Ge2Si5C (100) (I-4), 10.5 Å film by PBE -> EA 4.4 eV
orthorhombic BaGeO3 (001), 6.4 Å film by PBEsol -> EA 1.7 eV
WSe2, neutral W monovacancy in a sheet, 36-atom cell by HSE06 (remark: doubtful: the step to a band edge, which was taken from another method's bands, may not hold here) -> EA 4.8 eV
Al5P2As3 (100) (I-4m2), 7.9 Å film by PBEsol -> EA 4.4 eV
alpha-AgGaO2 (11-20) (R-3m), 9.0 Å film by LDA -> EA 5.0 eV
Cu2InAlO4 (010) (C2/m), 7.6 Å film by PBEsol -> EA 4.3 eV
SnSb2Te4 (R-3m), sheet, 2 layers by r²SCAN+rVV10 -> EA 4.3 eV
ZrHf3O8 (Cmmm), (100) surface, 10.3 Å film by PBEsol -> EA 4.4 eV
In5GaTe6, isolated sheet by PBEsol -> EA 3.9 eV
In3GaSe4 (Pm), sheet, 1 layer by r²SCAN+D3(BJ) (remark: doubtful) -> EA 4.3 eV
Sn4SSe7 (Pm), isolated sheet, 1 layer by r²SCAN+D3(BJ)-ATM (remark: doubtful) -> EA 5.2 eV
Ge3Si (P3m1), (11-20) surface, 9.9 Å film, hydrogen-capped by HSE06 -> EA 3.1 eV
MgZnO2 (010) (Pmc2_1), 11.2 Å film by r²SCAN+rVV10 -> EA 3.0 eV
ZrPtGe (F-43m), (110) surface, 4.3 Å film by r2SCAN -> EA 3.8 eV
In2GaAlP4 (11-20) (P3m1), 10.1 Å film by PBE -> EA 3.9 eV
TiO2 (001) (Pnma), 9.1 Å film by PBE -> EA 4.1 eV [expt.: TiO2 (phase not stated): electron affinity = 4.1 eV (from conduction band minimum versus vacuum)]